DFT results

Task: estimate the HSE06 result for Ru on Hf's site in monoclinic HfO2 [P21/c] (net spin 2 μB at charge +2 and 3 μB at charge +1) (remark: a lower electronic state was found; the host also self-traps holes; such barriers missed their lab check, and real ones can be far lower).
Answer: classical capture barrier from the configuration-coordinate curves (hole capture at charge +1) 0.15 eV